Simulation summary

CrFe$_{3}$Sb$_{4}$ (space group P-3m1), Bi-on-Sb substitution ($\mathrm{Bi_{Sb}}$) (next to 3 Cr and 3 Fe), on 1 of 16 sublattice sites / TM (remark: doubtful: it includes the strain energy of another functional's geometry) / substitutional energy 0.03 eV
ordered In$_{0.5}$Al$_{1.5}$BP$_{3}$ (space group P1), Ge-on-In substitution ($\mathrm{Ge_{In}}$), on 1 of 4 sublattice sites / r²SCAN+D3(BJ) / substitutional energy 0.71 eV